Calculated properties

gaseous CaCl, name: calcium monochloride
functional: ωB97M-V//ωB97X-D3(BJ)
energy change on structural relaxation of the cation after vertical ionization: -0.05 eV
energy of the optimised anion relative to the vertically formed anion: -0.06 eV

the aqueous cleavage of the Ge-Te bond of GeH2(OH)-TeGeH3 (a cluster model of GeTe) by HBr, 3 further explicit waters, etchant at 1 mol/L, its parts already together, direct path with no adduct
functional: B3LYP-D4/C-PCM
remark: this method missed its lab check; the vibrations don't confirm a saddle
ΔG(lower → upper point) at T = 25 °C using the barrier-determining pair from ωB97M-V: 70.5 kJ mol⁻¹